{"formula": "low-density amorphous InGaZnO4 (5.53 g/cm³)", "case": "O atom (neighbours Ga at 1.86 Å (which has 3 O), Zn at 2.04 Å (5 O), Zn at 2.05 Å (4 O), Zn at 2.06 Å (5 O); 2.8 Å from the defect) at an O vacancy (charge +1; the missing O was bonded to 2 In and 1 Ga; nearest metals Ga at 1.8 Å, In at 2.4 Å, In at 3.0 Å, Zn at 3.1 Å and In at 3.4 Å)", "xc": "r2SCAN", "remark": "not checked against measurements; a learned potential made the glass; it may ionize in a larger cell; this form is never the stable one in HSE06", "isotropic ¹⁷O hyperfine coupling [MHz]": -82.0, "principal ¹⁷O hyperfine value (smallest in size) [MHz]": -68.0, "principal ¹⁷O hyperfine value (middle in size) [MHz]": -69.0, "principal ¹⁷O hyperfine value (largest in size) [MHz]": -107}